First-principles data

Within r2SCAN+rVV10, P21/c HfO$_{2}$ with 6.25% of the cations replaced by Y, charge-balanced by O vacancies at 1.56% site concentration (0 GPa, Hf$_{30}$Y$_{2}$O$_{63}$ quasirandom supercell, single configuration) (remark: not checked against measurements) is found to have a Hill bulk modulus of 188 GPa and a Hill shear modulus of 99 GPa.

polar orthorhombic (Pca21) ZrO2 with Si on 6.25% of the cation sites (stress-free, one quasi-random Zr30Si2O64 cell) was studied in r2SCAN (remark: not checked against measurements; the polar phase is strongly distorted; uncertain, as one strain is very soft), where its Hill bulk modulus equals 176 GPa and its Hill shear modulus equals 65 GPa.

Within LDA, polar orthorhombic (Pca21) HfO$_{2}$ with Te on 3.12% of the cation sites (0 GPa, Hf$_{31}$TeO$_{64}$ quasirandom supercell, single configuration) (remark: not checked against measurements) is found to have a Hill bulk modulus of 235 GPa and a Hill shear modulus of 118 GPa.

Within HSE06, Gd,Nb-codoped polar orthorhombic HfO$_{2}$ (Pca2₁) with 3.12% Gd and 3.12% Nb on the cation sites (0 GPa, Hf$_{30}$GdNbO$_{64}$ quasirandom supercell, single configuration) (remark: not checked against measurements) is found to have a Hill bulk modulus of 212 GPa and a Hill shear modulus of 115 GPa.

polar orthorhombic (Pca21) ZrO2 with La on 6.25% of the cation sites, Al on 6.25% of the cation sites and compensating vacancies on 3.12% of the O sites (stress-free, one quasi-random Zr28La2Al2O62 cell) was studied in PBEsol (remark: not checked against measurements; the polar phase is strongly distorted), where its Hill bulk modulus equals 179 GPa and its Hill shear modulus equals 72 GPa.

Within LDA, Al–Gd co-doped polar o-phase ZrO$_{2}$ (Pca2_1) with Al on 3.12% and Gd on 3.12% of cation sites, compensated by vacancies on 1.56% of O sites (0 GPa, Zr$_{30}$AlGdO$_{63}$ quasirandom supercell, single configuration) (remark: not checked against measurements) is found to have a Hill bulk modulus of 212 GPa and a Hill shear modulus of 98 GPa.

Y–Ge co-doped polar o-phase Hf$_{0.5}$Zr$_{0.5}$O$_{2}$ (Pca2_1) with Y on 12.5% and Ge on 6.25% of cation sites, compensated by vacancies on 3.12% of O sites (0 GPa, Hf$_{13}$Zr$_{13}$Y$_{4}$Ge$_{2}$O$_{62}$ quasirandom supercell, single configuration) was studied in r2SCAN (remark: not checked against measurements), where its Hill bulk modulus equals 184 GPa and its Hill shear modulus equals 86 GPa.

Within r2SCAN+rVV10, P21/c Hf$_{0.25}$Zr$_{0.75}$O$_{2}$ with 6.25% of the cations replaced by Sc, charge-balanced by O vacancies at 1.56% site concentration (0 GPa, Zr$_{23}$Hf$_{7}$Sc$_{2}$O$_{63}$ quasirandom supercell, single configuration) (remark: not checked against measurements) is found to have a Hill bulk modulus of 181 GPa and a Hill shear modulus of 93 GPa.